- L10 NiFe, pressure: 10 GPa: PW91 mean density of states in a window of roughly ±0.2 eV centred on E_F 0.584 states/eV per atom, mean carrier speed at the Fermi energy 5.001 10⁵ m/s, spin polarisation near the Fermi level -44.28 %, maximum spin magnetic moment on a single atom 2.649 μ_B; vs measured: Fe0.5Ni0.5 (alloy, Fm-3m) at ambient pressure: ordered moment 2.6 μB (for Fe, neutron diffraction and magnetometry)
- molybdenum, pressure: 12 GPa: DFT (PBE) mean density of states in a window of roughly ±0.2 eV centred on E_F 0.617 states/eV per atom, mean carrier speed at the Fermi energy 8.153 10⁵ m/s
- tantalum tungsten vanadium phosphide Ta2WVP4 (P3m1): DFT (PBEsol) mean density of states in a window of roughly ±0.2 eV centred on E_F 0.319 states/eV per atom
- CuGaSe2 (P63/mmc), -3% biaxial strain in the (0001) plane: PBE+D3(BJ) (remark: doubtful) mean density of states in a window of roughly ±0.2 eV centred on E_F 0.071 states/eV per atom
- PtNiGeSi (P21/m), -0.75% biaxial strain in the (100) plane: DFT (PBEsol) mean density of states in a window of roughly ±0.2 eV centred on E_F 0.338 states/eV per atom
- zirconium molybdenum nitride ZrMoN2 (R-3m), +1.5% biaxial strain parallel to (0001): RPBE mean density of states in a window of roughly ±0.2 eV centred on E_F 0.579 states/eV per atom
- CaGeSe3, two-dimensional structure: DFT (PBE) mean density of states in a window of roughly ±0.2 eV centred on E_F 0.749 states/eV per atom
- CuMgAsBr, two-dimensional structure: PBEsol+SOC mean density of states in a window of roughly ±0.2 eV centred on E_F 0.232 states/eV per atom
- SnGeSi2N4 (I-4): DFT (PBEsol) mean density of states in a window of roughly ±0.2 eV centred on E_F 0.128 states/eV per atom
- ordered W0.75Mo0.25N (Pmm2), +0.8% biaxial strain parallel to (100): optB88-vdW mean density of states in a window of roughly ±0.2 eV centred on E_F 0.523 states/eV per atom
- Ir-Cu compound IrCu3 (Cmmm), pressure: 4 GPa: r2SCAN meta-GGA mean density of states in a window of roughly ±0.2 eV centred on E_F 0.524 states/eV per atom, mean carrier speed at the Fermi energy 5.432 10⁵ m/s
- NbNF (Cmmm): optB88-vdW mean density of states in a window of roughly ±0.2 eV centred on E_F 0.515 states/eV per atom